Calculated properties

We ran r2SCAN on Ca2HfZrO6 (P4/mmm) (on the lattice of Sr2HfZrO6) (remark: doubtful) and found that its orientationally averaged effective hole mass (harmonic average) is 1.349 m_e.
When PbGe5C6 (P3m1) is calculated with PBEsol, the orientationally averaged effective hole mass (harmonic average) is 0.460 m_e.
When SrAl6ZrO12 (C2) (-3% biaxial strain in the (100) plane, other dimensions held) is calculated with PBE, the orientationally averaged effective hole mass (harmonic average) is 2.293 m_e, the E_strain is 15.89 meV/atom and the average in-plane normal stress (+ tensile, − compressive) is -7.142 GPa.
We ran PBEsol on Cd2Pb3S4Se (R3m) and found that its orientationally averaged effective hole mass (harmonic average) is 0.401 m_e.